{"formula": "MoSTe", "sg": "P-3m1, trigonal", "case": "(0001) biaxial strain, ε = -1.5%", "xc": "PBE+D3(BJ)", "strain normal to the (0001) plane [%]": 0.608}
{"formula": "MoSiC2", "sg": "R3m, rhombohedral", "xc": "MACE-MPA-0 (machine-learned potential)", "energy of formation [eV per atom]": 0.14}
{"formula": "PtCo2Fe", "sg": "Cm, monoclinic", "xc": "PBEsol", "net moment [μB per atom]": 1.65}
{"formula": "ZnLu2S4", "sg": "Fd-3m, cubic", "xc": "PBEsol", "mean electron mass [electron masses]": 0.21}
{"formula": "PbCd5S2Se4", "sg": "Cm", "case": "+0.75% uniaxial strain along [010]", "xc": "PBEsol", "calculated smallest direct gap [eV]": 1.322}
{"formula": "BaSr2Ti3O9", "sg": "P-3m1", "case": "-1% biaxial strain in the (11-20) plane", "xc": "SevenNet-0 (machine-learned potential)", "energy relative to the unstrained cell [meV/atom]": 2.660, "mean in-plane stress, positive in tension [GPa]": -3.427}
{"formula": "γ-titanium monoaluminide", "sg": "P4/mmm, tetragonal", "case": "pressurized to 3 GPa", "xc": "PBE", "change in volume [%]": -2.477}
{"formula": "Mg2SnSe6S", "case": "sheet", "xc": "PBE", "mean electron mass [electron masses]": 0.52}
{"formula": "carborundum (SiC)", "sg": "Imm2, orthorhombic", "case": "(001) biaxial strain, ε = -1.5%", "xc": "GFN1-xTB (tight binding)", "calculated band gap [eV]": 0.81, "measured": "unstrained SiC (6H, P63mc): band gap 3.02 eV (indirect)"}
{"formula": "Pt3Cu6TaTi2", "sg": "Pmm2, orthorhombic", "xc": "AM05", "calculated band gap [eV]": 0.00}
{"formula": "Hf2SSe3", "case": "2D sheet, under an in-plane biaxial strain of +6%", "xc": "CHGNet 0.3.0 (machine-learned potential)", "lowest optical phonon at the zone centre (negative if imaginary) [cm⁻¹]": 24.61}
{"formula": "Ca2SeTe", "sg": "R-3m, rhombohedral", "case": "(10-10) biaxial strain, ε = -3%", "xc": "PW91", "calculated band gap [eV]": 1.39}
{"formula": "ZnHgTe2", "sg": "R3m, rhombohedral", "xc": "Stillinger-Weber (force field)", "lowest optical phonon at the zone centre (negative if imaginary) [cm⁻¹]": 45.26}
{"formula": "Li16Ta2As8O", "sg": "R-3", "xc": "PBEsol", "mean electron mass [electron masses]": 0.50}
{"formula": "Ga2Tl2SeTe3", "sg": "Fmm2, orthorhombic", "case": "under uniaxial strain of +1.5% in the [100] direction", "xc": "MACE-MPA-0 (machine-learned potential)", "energy relative to the unstrained cell [meV/atom]": 1.324, "uniaxial stress, positive in tension [GPa]": 0.913}
{"formula": "Sn5Si3", "sg": "P3m1, trigonal", "case": "(0001) biaxial strain, ε = +0.75%", "xc": "GFN1-xTB (tight binding)", "volume [Å³ per atom]": 29.4}